DFT results

Within DFT (PBEsol), wurtzite-type AlN with erbium substituted on 41.7% of the cation sites (zero stress, one Al<sub>28</sub>Er<sub>20</sub>N<sub>48</sub> special quasirandom structure (SQS)) (remark: the same calculation in r2SCAN+rVV10 missed its lab check) is found to have an electromechanical coupling coefficient k_t² of 19.0 %.

[GeF<sub>3</sub>(OH)<sub>3</sub>]²⁻ + HF ⇌ [GeF<sub>4</sub>(OH)<sub>2</sub>]²⁻ + H<sub>2</sub>O in water was studied in PBE0-D3(BJ)/SMD//B3LYP-D4 with no outer waters (remark: not checked against measurements, and ωB97M-V/SMD's mean absolute error on binding constants is 8.1 log units), where its log_10 K (25 °C) equals 9.7.

Within HSE06 on r2SCAN geometries, an O atom (bonded to 2 In, 1 Ga and 1 Zn; to 1 In, 1 Ga and 1 Zn without the defect; 2.54 Å from the defect) at an O vacancy holding one H (charge -1; as H on metal; the missing O was bonded to 1 In and 2 Ga; nearest metals Ga at 1.5 Å, In at 1.6 Å, Ga at 2.3 Å, Ga at 3.3 Å and Zn at 3.6 Å) in amorphous multicomponent oxide with In, Ga and Zn cations in a mole ratio of 1:4:1 (remark: such values missed their lab check; a learned potential made the glass; metals trap two of the electrons, and in HSE06 such forms are almost never as stable as charge +1) is found to have a C_Q(¹⁷O) of -4.18 MHz.

Within DFT-LDA, TiO<sub>2</sub> in the rutile structure ((101) film at 0% biaxial strain, space group P42/mnm, the ideal rutile cell's axes, single domain at 0 K and fixed strain) (remark: the same calculation in r2SCAN+rVV10 missed its lab check; undoped rutile TiO2 comes out much too soft) is found to have a secant permittivity along the film normal between ±1 MV/cm of 238, a P(1 MV/cm) − P(0) along the film normal of 20.98 μC/cm2 and an energy-storage density W at 1 MV/cm normal to the film of 9.41 J/cm³.